Calculated properties

Within GGA-PBEsol, BGa5InSb7 [R3m] is found to have an elastic stiffness constant C44 of 27.11 GPa, a VRH Poisson's ratio of 0.267, a Vickers hardness (empirical model) of 4.413 GPa, a longitudinal sound velocity v_l (polycrystalline) of 4.030 km/s, a transverse sound velocity v_t of the polycrystalline aggregate of 2.272 km/s and an elastic Debye temperature θ_D of 248.4 K.